1. monoclinic zirconium(IV) oxide (P2_1/c), Fe at the Zr position, charge -2, spin 2, about C1 symmetry, nucleus: Zr with 7 O at 1.96 to 2.34 Å, 3.87 Å from the atom with the most spin: PBEsol on HSE06 geometries (remark: hardly checked against measurements for such a metal; the isotropic part lacks core polarization) b(⁹¹Zr) (axial hf coupling, A∥ = a + 2b) -0.30 MHz